crystal; symmetry; case; functional; result
triclinic V₃Li₄O₇; No. 1; element: V; PBEsol+U+V (U and V by linear response); largest magnetic moment on any atom calculated with PBEsol+U+V 1.49 Bohr magnetons
orthorhombic Bi₂ScLiK₂; No. 72; -; GGA-PBE; ΔE_f -0.59 eV/atom
tetragonal GaMnFe₂; No. 123; -; r²SCAN; "energy lowering from the most stable collinear to a non-collinear spin structure 28.1 meV per magnetic atom; frozen-geometry noncollinear (NCL) energy gain 27.2 meV per magnetic atom; energy gain of noncoplanar order over the lowest coplanar or collinear state 0.0 meV per magnetic atom; energy gain of the lowest magnetic state found (collinear or noncollinear) over the trial's own order 28.1 meV per magnetic atom; angle between the closest noncollinear magnetic moments 57 °; net magnetic moment per magnetic atom with unconstrained spin directions 2.03 Bohr magnetons"
Cr2TiNbO8; Imm2; -; PBE+U; computed minimum direct energy gap 0.26 eV
tetragonal Cd₃Cs₂Te₄; No. 134; -; r2SCAN+rVV10; ΔE_f -0.85 eV/atom
orthorhombic PdHfAs; No. 62; -; r²SCAN; magnetization M 0.00 μ_B/atom
PbLu2TiO6; P21/m; -; r²SCAN; ΔE_f -3.19 eV/atom
monoclinic Lu₂BaTe₄; No. 12; -; r2SCAN+rVV10; ΔE_f -1.70 eV/atom
tetragonal CrAsO₄; No. 109; -; r2SCAN+U+rVV10; magnetization M 0.00 μ_B/atom
hexagonal NiHf₂S; No. 194; -; r²SCAN; "ρ_calc 10.53 g cm⁻³; energy above the convex hull of competing phases 173 meV per atom; E_coh 6.00 eV/atom; density of states at the Fermi energy 0.61 per eV per atom"
tetragonal Cr₂CuO₄; No. 141; -; r²SCAN; "E(lowest non-altermagnetic order) − E(lowest altermagnetic order) 1.3 meV per magnetic atom; average altermagnetic spin splitting 0.039 eV; maximal altermagnetic spin-splitting energy 0.25 eV"
cubic perovskite HgCsF₃; No. 221; -; GGA-PBE; "ρ_calc 6.38 g cm⁻³; energy above the convex hull of competing phases -29 meV per atom; E_coh 2.86 eV/atom"
monoclinic C₆O₂Cl₆; No. 14; -; r2SCAN+D4; cell volume per atom 18.2 Å³ per atom
GdAsS; Pnma; -; r²SCAN; magnetization M 0.00 μ_B/atom
orthorhombic MnZn₂PI₃; No. 25; -; r²SCAN; cell volume per atom 30.8 Å³ per atom
hexagonal MgLiB; No. 194; -; r²SCAN; bulk elastic modulus 44 GPa
double perovskite WCuSr₂O₆; -; -; GGA-PBE; computed minimum direct energy gap 0.46 eV
1T-SnSeS; -; -; r2SCAN+rVV10; magnetization M 0.00 μ_B/atom
trigonal Cr₂BiO₆; No. 162; -; r2SCAN+U; cell volume per atom 11.5 Å³ per atom
tetragonal VNi₂O₄F; No. 141; -; r2SCAN+U; cell volume per atom 12.2 Å³ per atom
cubic EuLiF₃; No. 221; -; r²SCAN; cell volume per atom 11.1 Å³ per atom
trigonal Mg₅Pr₃Te₈; No. 156; -; r²SCAN; "ρ_calc 4.83 g cm⁻³; energy above the convex hull of competing phases 49 meV per atom; density of states at the Fermi energy 0.31 per eV per atom"
orthorhombic CoK₂O₃; No. 63; -; HSE; ΔE_f -1.32 eV/atom
monoclinic Ta₂Hf₃Mn₂O₁₃; No. 12; -; GGA-PBE; cell volume per atom 13.9 Å³ per atom